DFT results

Task: estimate the transition-state theory on HSE06-D3(BJ)//r2SCAN+rVV10 result for the reaction [C2H3O2]* + Ru(acac)3 → acac* + [C2H3O2]Ru(acac)2 (Ru(acac)3 = tris(acetylacetonato)ruthenium) at a full inhibitor layer of acetic acid (bound by AcOH + NH2* → C2H3O2* + NH3; 4.3 per nm²) on amorphous Si3N4 surface with 4.3 NH2 nm⁻² and 4.3 NH nm⁻² (1.16 nm² slab cell, gas phase at 10 Pa) (remark: not checked against measurements; crowded by its periodic images; from a constrained structure, not a true saddle; its edge-sharing tetrahedra may be unusually reactive; one patch of a glass that a learned potential made; the slab has a lower form; with estimated vibrations).
Answer: lg(k/s⁻¹) for the reaction starting from the adsorbed state, 250 °C -31.9

Task: estimate the transition-state theory on ωB97M-V//r2SCAN+rVV10 result for the reaction O-[C8H11O2Si]* + Hf(NMe2)4 → O-Hf(NMe2)3* + [C8H11O2Si]NMe2 (Hf(NMe2)4 = tetrakis(dimethylamido)hafnium) at a full inhibitor layer of trimethoxy(phenyl)silane (bound by SiPh(OMe)3 + H* → SiC8H11O2* + CH4O; 2.1 per nm²), less one molecule per cell, on amorphous SiO2 with 4.1 OH per nm² (1.45 nm² cell, gas at 10 Pa) (remark: not checked against measurements; from a constrained structure, not a true saddle; one patch of a glass that a learned potential made; the reference layer relaxed to a lower form; the slab has a lower form; with estimated vibrations).
Answer: lg(k/s⁻¹) for the reaction starting from the adsorbed state, 250 °C 1.5

Q: What does transition-state theory on rev-vdW-DF2//r2SCAN+rVV10 give for the reaction [C6H13S]* + Ru(tmm)(CO)3 → [C6H13S]Ru(tmm)(CO)2* + CO (Ru(tmm)(CO)3 = tricarbonyl(trimethylenemethane)ruthenium) at a full inhibitor layer of hexanethiol (bound by HexSH → C6H13S* + ½ H2; 6.1 per nm²) on clean Cu(111) surface (1.48 nm² slab cell, gas phase at 10 Pa) (remark: not checked against measurements; a structure isn't fully relaxed; from a constrained structure, not a true saddle; its electronic state is in doubt; with estimated vibrations)?
A: The lg(k/s⁻¹) for the reaction starting from the adsorbed state, 250 °C is -78.7.

Q: What does transition-state theory on rev-vdW-DF2//r2SCAN+rVV10 give for the reaction [C5H14NSi]* + Ru(EtCp)2 → EtCp* + [C5H14NSi]Ru(EtCp)* (Ru(EtCp)2 = bis(ethylcyclopentadienyl)ruthenium) at a full inhibitor layer of (dimethylamino)trimethylsilane (bound by SiMe3(NMe2) → SiC5H14N* + ½ H2; 2.0 per nm²) on clean W(110) surface (1.48 nm² slab cell, gas phase at 10 Pa) (remark: not checked against measurements; from a constrained structure, not a true saddle; with estimated vibrations)?
A: The lg(k/s⁻¹) for the reaction starting from the adsorbed state, 250 °C is -36.0.

Q: What does transition-state theory on rev-vdW-DF2//r2SCAN+rVV10 give for the reaction Hf(NEtMe)4 → Hf(NEtMe)3* + NEtMe* (with further changes of bonds; Hf(NEtMe)4 = tetrakis(ethylmethylamido)hafnium) on wurtzite CoO(0001) with 5.7 bridging OH per nm² (a model of cobalt's native oxide) (1.40 nm² cell, gas at 10 Pa) (remark: this method missed its lab check on sticking probabilities; a higher saddle may lie on the way; includes a rearrangement of the surface; this method nearly closes the oxide's gap; with estimated vibrations)?
A: The lg(k/s⁻¹) for the reaction starting from the adsorbed state, 250 °C is 9.1.

Q: What does transition-state theory on optB88-vdW//r2SCAN+rVV10 give for the reaction Ru(chd)(CO)3 → Ru(chd)(CO)2* + CO* (Ru(chd)(CO)3 = tricarbonyl(1,3-cyclohexadiene)ruthenium) at a full inhibitor layer of ethanol (bound by EtOH → C2H5O* + ½ H2; 5.7 per nm²), less one molecule per cell, on clean Ru(0001) surface (1.57 nm² slab cell, gas phase at 10 Pa) (remark: not checked against measurements; from a constrained structure, not a true saddle; the inhibitors move aside, over an unknown barrier; the rate leaves out the wait in a deeper state, so may be far too fast; the top may be a constrained point on the way into the layer; with estimated vibrations)?
A: The lg(k/s⁻¹) for the reaction starting from the adsorbed state, 250 °C is -0.8.

Q: What does transition-state theory on rev-vdW-DF2//r2SCAN+rVV10 give for the reaction [C6H4N3]* + MoO2Cl2 → Cl* + [C6H4N3]MoO2Cl at a full inhibitor layer of benzotriazole (bound by benzotriazole + OH* → C6H4N3* + H2O; 3.6 per nm²) on a-Al2O3 (7.2 OH/nm²) (1.11 nm² slab cell, gas phase at 10 Pa) (remark: not checked against measurements; from a constrained structure, not a true saddle; one patch of a glass that a learned potential made; the slab has a lower form; the top may be a constrained point on the way into the layer; with estimated vibrations)?
A: The lg(k/s⁻¹) for the reaction starting from the adsorbed state, 400 °C is -4.4.

Task: estimate the transition-state theory on optB88-vdW//r2SCAN+rVV10 result for the reaction MoO2Cl* + H2 → MoHOCl(OH)* on amorphous HfO2 at 6.7 OH per nm² with surface O-MoO2Cl* formed via O-H* + MoO2Cl2 → O-MoO2Cl* + HCl (1.19 nm² slab cell, gas phase at 10 Pa) (remark: not checked against measurements; a lower path may exist; one patch of a glass that a learned potential made; with estimated vibrations).
Answer: lg(k/s⁻¹) for the reaction starting from the adsorbed state, 250 °C -4.1

Q: What does transition-state theory on optB88-vdW//r2SCAN+rVV10 give for the reaction Ru(tmm)(CO)3 → Ru(tmm)(CO)2* + CO* (Ru(tmm)(CO)3 = tricarbonyl(trimethylenemethane)ruthenium) at a full inhibitor layer of trimethoxy(propyl)silane (bound by Si(nPr)(OMe)3 → SiC5H13O2* + CH2O* + ½ H2; 2.0 per nm²) on clean Mo(110) surface (1.54 nm² slab cell, gas phase at 10 Pa) (remark: not checked against measurements; from a constrained structure, not a true saddle; the inhibitors move aside, over an unknown barrier; the top may be a constrained point on the way into the layer; with estimated vibrations)?
A: The lg(k/s⁻¹) for the reaction starting from the adsorbed state, 250 °C is 0.9.

Task: estimate the transition-state theory on HSE06-D3(BJ)//r2SCAN+rVV10 result for the reaction PH2(tBu) → PH2* + tBu* (PH2(tBu) = (tert-butyl)phosphine) on pristine Si0.5Ge0.5(100) with tilted dimers in a p(2×2) arrangement (1.22 nm² slab cell, gas phase at 10 Pa) (remark: r2SCAN+rVV10 missed its lab check on sticking probabilities; a lower path may exist; one random arrangement of the alloy; with estimated vibrations).
Answer: lg(k/s⁻¹) for the reaction starting from the adsorbed state, 250 °C -15.0

Q: What does transition-state theory on rev-vdW-DF2//r2SCAN+rVV10 give for the reaction O-[C3H9Si]* + HfCl4 → O-HfCl3* + [C3H9Si]Cl at a full inhibitor layer of (dimethylamino)trimethylsilane (bound by SiMe3(NMe2) + H* → SiC3H9* + C2H7N; 2.7 per nm²) on amorphous MoO3 with 4.1 OH per nm² (a model of molybdenum's native oxide) (1.46 nm² cell, gas at 10 Pa) (remark: not checked against measurements; an unconfirmed saddle; one patch of a glass that a learned potential made; with estimated vibrations)?
A: The lg(k/s⁻¹) for the reaction starting from the adsorbed state, 250 °C is -1.3.

Task: estimate the transition-state theory on optB88-vdW//r2SCAN+rVV10 result for the reaction O-H* + Hf(MeCp)2Me2 → O-Hf(MeCp)Me2* + MeCpH (Hf(MeCp)2Me2 = dimethylbis(methylcyclopentadienyl)hafnium) on a-TiO2 (4.1 OH/nm²) (1.46 nm² slab cell, gas phase at 10 Pa) (remark: r2SCAN+rVV10 missed its lab check on sticking probabilities; an upper limit; one patch of a glass that a learned potential made; with estimated vibrations).
Answer: lg(k/s⁻¹) for the reaction starting from the adsorbed state, 250 °C 2.3

Task: estimate the transition-state theory on HSE06-D3(BJ)//r2SCAN+rVV10 result for the reaction SnCl4 → SnCl3* + Cl* on Ge(100) (2×1) reconstructed surface with every dimer atom capped by one H (1.28 nm² slab cell, gas phase at 10 Pa) (remark: r2SCAN+rVV10 missed its lab check on sticking probabilities; a lower path may exist; with estimated vibrations).
Answer: lg(k/s⁻¹) for the reaction starting from the adsorbed state, 250 °C -2.9

Task: estimate the transition-state theory on rev-vdW-DF2//r2SCAN+rVV10 result for the reaction Ru(EtCp)(dmpd) → Ru(EtCp)* + dmpd* (Ru(EtCp)(dmpd) = (2,4-dimethylpentadienyl)(ethylcyclopentadienyl)ruthenium) at a full inhibitor layer of butanethiol (bound by BuSH → C4H9S* + ½ H2; 5.6 per nm²), less one molecule per cell, on clean TiN (100) facet (1.78 nm² slab cell, gas phase at 10 Pa) (remark: not checked against measurements; from a constrained structure, not a true saddle; its electronic state is in doubt; the inhibitors move aside, over an unknown barrier; the reference layer relaxed to a lower form; with estimated vibrations).
Answer: lg(k/s⁻¹) for the reaction starting from the adsorbed state, 250 °C -70.1

Q: What does transition-state theory on HSE06-D3(BJ)//r2SCAN+rVV10 give for the reaction O-[C3H9Si]* + Ru(EtCp)2 → O-Ru(EtCp)* + [C3H9Si]EtCp (Ru(EtCp)2 = bis(ethylcyclopentadienyl)ruthenium) at a full inhibitor layer of (dimethylamino)trimethylsilane (bound by SiMe3(NMe2) + H* → SiC3H9* + C2H7N; 3.4 per nm²) on a-InGaZnO4 (6.9 OH/nm²) (1.16 nm² slab cell, gas phase at 10 Pa) (remark: not checked against measurements; crowded by its periodic images; from a constrained structure, not a true saddle; one patch of a glass that a learned potential made; the slab has a lower form; with estimated vibrations)?
A: The lg(k/s⁻¹) for the reaction starting from the adsorbed state, 250 °C is -51.3.

Q: What does transition-state theory on rev-vdW-DF2//r2SCAN+rVV10 give for the reaction Ru(tmm)(CO)3 → Ru(tmm)(CO)2* + CO* (Ru(tmm)(CO)3 = tricarbonyl(trimethylenemethane)ruthenium) at a full inhibitor layer of acetylacetone (enol) (bound by Hacac → C5H7O2* + ½ H2; 2.4 per nm²) on clean Pt(111) surface (1.67 nm² slab cell, gas phase at 10 Pa) (remark: not checked against measurements; a higher saddle may lie on the way; from a constrained structure, not a true saddle; with estimated vibrations)?
A: The lg(k/s⁻¹) for the reaction starting from the adsorbed state, 250 °C is -15.0.